Calculated properties

Ag2 Au1 Mg3 Y3 (Amm2) / r2SCAN / energy of formation -0.24 eV per atom
Ni2 Ru1 Sn1 (Fm3̄m) / SevenNet-l3i5 (machine-learned potential) / energy of formation -0.01 eV per atom